r2SCAN run on PbTl2HgBr4 (C2/m, #12), (100) biaxial strain, ε = -1% finished: a = 14.06 Å, b-axis lattice constant = 4.485 Å, unit cell dimension c = 9.363 Å, mass density = 6.855 g/cm3, mean distance to the closest neighbouring atom = 3.131 Å, minimum first-shell distance around Hg = 3.512 Å
PBEsol run on CoTiGe (P-62m, #189), uniaxial strain ∥ [0001]: +1.6% finished: a = 6.054 Å, unit cell dimension c = 3.780 Å, mass density = 7.451 g/cm3, mean distance to the closest neighbouring atom = 2.438 Å, minimum first-shell distance around Co = 2.350 Å, maximum distance from Co to its first-shell neighbors = 2.969 Å; vs experiment: unstrained CoTiGe (Fe2P type, hexagonal, P-62m): a = 6.222, c = 3.727 Å (X-ray diffraction)